According to rev-vdW-DF2 on r2SCAN+rVV10 geometries, the reaction Si-O + HF → Si-F + H-O of one molecule with one Si-O bond in vitreous Si4O5N2 (at one Si–O–Si linkage of 94°, 1.64 Å breaking bond selected for a low-energy saddle point, target Si bonded to 3 O and 1 N, leaving O to 2 Si) (remark: the same calculation in r2SCAN+rVV10 missed its lab check on reaction energies; a learned potential made the glass) has an energy change on reaction, starting from the free gas and the gas-free glass (negative when favoured) of -1.05 eV.
According to rev-vdW-DF2//r2SCAN+rVV10, the ligand transfer F* + GaCl3 → Cl* + GaFCl2, which hands Cl to a top Zr atom (originally bonded to 5 F and 3 O) on fluorinated (-111) surface of monoclinic ZrO2 with 18.0 F atoms per nm² (periodic surface cell, 1.33 nm² in area) (remark: r2SCAN+rVV10 missed its lab check on barriers; a higher saddle may lie on the way; a lower path may exist; other bonds change too; the barrier may be largely the molecule's release from another site; the starting site has a lower form; the surface is metastable, as it has a lower form) has an Ea from the adsorbed state of 0.73 eV, an ETS − E_separated reactants of 0.04 eV, an Ea,rev (from the adsorbed products) of 0.27 eV and an overall energy barrier, desorption included (largest energy rise from any state to any later state) of 1.43 eV.
According to r2SCAN+rVV10//rev-vdW-DF2, the elementary step CH3NCC(CH2)O* → CH3NC* + CH2CO* on Ni-terminated δ-phase Ni2Si(100) (b < a < c setting) (remark: not checked against measurements) has a reaction energy at infinite separation of the adsorbed species of 0.13 eV.
At the optB88-vdW//rev-vdW-DF2 level, CH3CH* on the Si-terminated hexagonal MoSi2(10-11) surface (remark: the same calculation in rev-vdW-DF2 missed its lab check) shows a ΔE_form (ref. CH4(g) and H2(g)) of 0.96 eV.
At the r2SCAN+rVV10 level, the reaction Hf(NMe2)4 → C8H23HfN4* + H* (by C-H scission; Hf(NMe2)4 = tetrakis(dimethylamido)hafnium) at a full inhibitor layer of ethanol (bound by EtOH → C2H5O* + ½ H2; 6.7 per nm²) on clean W(110) surface (1.48 nm² of surface per supercell) (remark: not checked against measurements; an unconfirmed saddle; the inhibitors move aside, over an unknown barrier) shows an energy of the transition state with respect to the separated reactants of 1.44 eV, an activation barrier relative to the adsorbed state of 2.17 eV and a change in transition-state energy due to the inhibitor (inhibited − uninhibited, most favorable site on each) of 5.06 eV.
At the CCSD(T)//ωB97X-D3(BJ) level, the gas-phase dissociative electron attachment e⁻ + V(O)Me → VO⁻ + CH3 (remark: not checked against measurements; some of this molecule's thresholds have a large triples correction; spin-contaminated) shows an Eth (thermochemical, 0 K) of 1.17 eV.
At the ωB97M-V//r2SCAN+rVV10 level, the reaction Ga(acac)2* + F* → Ga vacancy + GaF(acac)2(g) at a top Ga atom (originally bonded to 5 F) on GaF3(01-12) at its fivefold site (2.01 nm² cell) (remark: not checked against measurements; a state may be metastable) shows an etch product desorption energy of 4.76 eV.
At the DFT (r2SCAN) level, an O atom (bonded to 3 In; 2.76 Å from the defect) at an O vacancy holding one H (charge -1; as H on metal; the missing O was bonded to 3 In and 1 Ga; nearest metals In at 2.2 Å, In at 2.2 Å, Ga at 2.6 Å, In at 2.9 Å and In at 3.0 Å) in amorphous In-Ga-Zn-O (In:Ga:Zn = 4:1:1) (remark: such values missed their lab check; a learned potential made the glass; metals trap two of the electrons, and in HSE06 such forms are almost never as stable as charge +1; includes a lasting rearrangement of the glass) shows a ¹⁷O quadrupolar coupling constant C_Q of 3.85 MHz and an asymmetry parameter of the nuclear quadrupole interaction of 0.66.
At the ωB97X-D3(BJ) level, gaseous IrCl2 (name: iridium dichloride) shows a central atom–ligand distance d(Ir–Cl) of 2.188 Å and an angle Cl-Ir-Cl of 180 °.
At the CCSD(T)//PBE0-D3(BJ) level, the gas-phase reaction Si(NH2)2(NMe2)2 → Si(NH2)(NMe2)2 + NH2 (remark: not checked against measurements) shows a bond-breaking enthalpy at 298 K of 466.8 kJ mol⁻¹.
According to r2SCAN+rVV10, one Cu atom on suspended single-layer 1H-WS2 with one O substituting for S on the upper side (at its adsorption site for approach from above, sheet supercell of 81 atoms) has a highest occupied eigenvalue aligned to the electrostatic vacuum potential on the atom's side of -4.37 eV and a LUMO level, with the atom-side vacuum level as zero of -4.04 eV.
According to r2SCAN ΔSCF, Se on Si's site in diamond cubic Si (Fd-3m) (charge 0, atom: Si with 3 Si at 2.34 Å and 1 Se at 2.51 Å, 2.5 Å from the defect) (remark: such values missed their lab check; one k-point can split like atoms by about 0.3 eV; the frozen core may make Si's shifts 10 to 20% too large) has a Si 2p binding energy shift with respect to the pristine bulk of 0.22 eV, an initial-state component of the silicon 2p XPS chemical shift, referenced to the defect-free host of 0.66 eV and a final-state relaxation contribution to the Si 2p BE shift from the perfect-lattice value of -0.44 eV.
At the DFT (r2SCAN) level, an In atom (bonded to 6 O; 3.89 Å from the defect) at interstitial H (charge -1; as a hydroxyl; nearest metals In at 2.7 Å, In at 2.8 Å, In at 2.9 Å, In at 3.0 Å and In at 3.1 Å) in amorphous-phase In2O3 (remark: such values missed their lab check, which had only other elements; a learned potential made the glass; it may ionize in a larger cell; metals trap two of the electrons, and in HSE06 such forms are almost never as stable as charge +1) shows a C_Q(¹¹⁵In) of -86 MHz and an asymmetry parameter of the nuclear quadrupole interaction of 0.65.
At the r2SCAN+rVV10//rev-vdW-DF2 level, Pt(CH3)3* dissociation into Pt(CH3)2* and CH3* on Pt(111) (remark: this method puts whole depositions too far uphill) shows a reaction energy at infinite separation of the adsorbed species of -0.26 eV.
According to transition-state theory on HSE06-D3(BJ)//r2SCAN+rVV10, the reaction Si2H6(g) → SiH3* + SiH3* (dissociative adsorption) at the two atoms of one dimer (bare Si and bare Si) on H-terminated Si(001)-(2×1) apart from the reaction site, with one P atom in the nearest equivalent top-layer site not bonded to the reaction site (H-free P, 2.36 nm² cell) (remark: r2SCAN+rVV10 missed its lab check on barriers) has a log10(k/s⁻¹) from the adsorbed state at 800 °C of 10.2 and a log10(k/s⁻¹) from the adsorbed state at 1000 °C of 10.6.
At the transition-state theory on ωB97M-V//r2SCAN+rVV10 level, the reaction N-H* + EtI → N-C2H5* + HI (EtI = iodoethane) on a-Si3N4 with 4.3 NH2/nm² and 4.3 NH/nm² (1.16 nm² supercell, gas pressure 10 Pa) (remark: r2SCAN+rVV10 missed its lab check on sticking probabilities; its edge-sharing tetrahedra may be unusually reactive; one patch of a glass that a learned potential made; the adsorbed product is no minimum; the slab has a lower form) shows a log10(r_net / s⁻¹) per site at 150 °C, competing reactions neglected of -10.8, a log10(r_net / s⁻¹) per site at 250 °C, competing reactions neglected of -8.7, a log10(r_net / s⁻¹) per site at 350 °C, competing reactions neglected of -7.2 and a log10(r_net / s⁻¹) per site at 450 °C, competing reactions neglected of -6.1.
According to scalar-relativistic r2SCAN, the Zr–Ba pair (neutral atoms, isolated) (lowest-energy state found, ratio of the interatomic potential to the unscreened nuclear repulsion) (remark: not checked against measurements) has a screening function at an interatomic distance of 0.35 Å of 0.0923, a screening function at an interatomic distance of 0.4 Å of 0.0725, a screening function at an interatomic distance of 0.45 Å of 0.0586, a screening function at an interatomic distance of 0.5 Å of 0.0484, a screening function at an interatomic distance of 0.6 Å of 0.0333 and a screening function at an interatomic distance of 0.7 Å of 0.0227.
At the harmonic transition-state theory on optB88-vdW//rev-vdW-DF2 level, the reaction CH3OH* → CH3O* + H* on Si-terminated NbSi2(10-12) (remark: the same calculation in rev-vdW-DF2 missed its lab check on barriers) shows a 200 °C forward rate constant, log10(k/s⁻¹) of 9.6, a 300 °C forward rate constant, log10(k/s⁻¹) of 10.1, a 400 °C forward rate constant, log10(k/s⁻¹) of 10.5, a log10 of the reverse reaction rate per site in s⁻¹ at unit coverages and 300 °C of -1.7 and a common logarithm of the reaction probability per molecule striking the surface from the gas at 300 °C of -1.1.
At the PBEsol (partly with r2SCAN force constants) + T-matrix and Boltzmann transport level, P on O's site in monoclinic HfO2 (P21/c) (threefold O site, charge +5, P relaxed off the site, like an interstitial beside a vacancy, no free-carrier scattering, 1e20 defects/cm³) (remark: the same calculation in r2SCAN missed its lab check on dopants that give free carriers; the host's anharmonic force constants fit less well than usual) shows an average phonon-defect scattering rate at 1.5 THz due to the mass difference only of 0.0098 ns⁻¹, an average phonon-defect scattering rate at 2 THz due to the mass difference only of 0.031 ns⁻¹, an average phonon-defect scattering rate at 3 THz due to the mass difference only of 0.27 ns⁻¹, an average phonon-defect scattering rate at 4 THz due to the mass difference only of 2.7 ns⁻¹, an average phonon-defect scattering rate at 6 THz due to the mass difference only of 15 ns⁻¹ and an average phonon-defect scattering rate at 8 THz due to the mass difference only of 28 ns⁻¹.
According to PBE0-D3(BJ)//ωB97X-D3(BJ), the gas-phase abstraction Ni(dmap)2 + OH → Ni(CH3N(CH3)CH2CH(CH2)O)(dmap) + H2O (dmap: 1-dimethylamino-2-propoxide) (remark: the same calculation in ωB97M-V missed its lab check on transition metals' reaction enthalpies) has a ΔrH(298 K) of -64.7 kJ mol⁻¹.
At the transition-state theory on optB88-vdW//r2SCAN+rVV10 level, the reaction C4H9S* → C4H9* + S* at a full inhibitor layer of butanethiol (bound by BuSH → C4H9S* + ½ H2; 6.1 per nm²) on clean Co(0001) surface (1.47 nm² of surface per supercell) (remark: r2SCAN+rVV10 missed its lab check on layers' densities and losses; other bonds change too; the product can fall back, so it assumes a further step that takes 1 s; the products may lie far above their lowest places) shows a log10(r_net / s⁻¹) per site at 150 °C, competing reactions neglected of -9.9, a log10(r_net / s⁻¹) per site at 250 °C, competing reactions neglected of -8.0, a log10(r_net / s⁻¹) per site at 350 °C, competing reactions neglected of -6.7 and a log10(r_net / s⁻¹) per site at 450 °C, competing reactions neglected of -5.8.
At the ωB97M-V//ωB97X-D3(BJ) level, bond cleavage in isolated GaH(OH)⁻ giving GaH + OH⁻ (remark: not checked against measurements) shows an E_diss at 0 K of 2.58 eV.
At the DD-RSH-CAM level, substitutional P on the O site in YAG (Y3Al5O12) (Ia-3d, cubic) (remark: the host's gap may be too wide; this method missed its lab check) shows a transition level ε(3+/+) measured from the VBM of 4.32 eV, a transition level ε(3+/+) measured down from the CBM of 3.77 eV, a transition level ε(+/-) measured from the VBM of 4.94 eV and a transition level ε(+/-) measured down from the CBM of 3.15 eV.
According to rev-vdW-DF2, SiH3SiH2 adsorbed on Mo(110) precovered with 6.2 Br per nm² (1.12 nm² cell) (remark: an adsorbed state may be short-lived) has a net adsorbate charge (Bader partitioning of the electron density) of -0.52 e, an adsorption-induced work function shift Δφ of 0.12 eV and a highest harmonic vibrational frequency of the adsorbate of 2097 1/cm.